formula; space group; theory; enthalpy of formation [eV/atom]
Al₃Sb₂Bi; #119; PET-OMat-S (machine-learned potential); -0.06